DFT results

[r2SCAN+rVV10] Cl-terminated Si(100)-(2×1), one Cl per dimer atom, etch step Cl2(g) → Cl (held as an anion, near the surface but with no covalent bond to it) + Cl (on a further Si and a further Si), with the surface's Si-Si parted (the first reaction of Cl2 near the Ge-Si back bond of (*Si)2(*SiCl)GeCl; Ge in place of the reacting Si atom), A = 1.18 nm² per surface cell: r‡(Cl-Cl), bond cleaved in the reaction = 2.17 Å, lower bound on the imaginary-mode wavenumber of the transition state = 128 cm-1
[r2SCAN+rVV10] Si0.5Ge0.5(100)-(2×1), with one Cl on each dimer atom, etch step Cl2(g) → 2 Cl (together on the site's own Si), with the surface's Ge-Si (the named bond) and Si-Cl parted (the first reaction of Cl2 near the Si-Ge back bond of (*Ge)(*Si)SiCl2; once the site has reacted with 1 Cl2), 1.22 nm² cell (remark: includes the strain of a crowded layer; one random arrangement of the alloy): r‡(Cl-Cl), bond cleaved in the reaction = 2.11 Å, lower bound on the imaginary-mode wavenumber of the transition state = 86 cm-1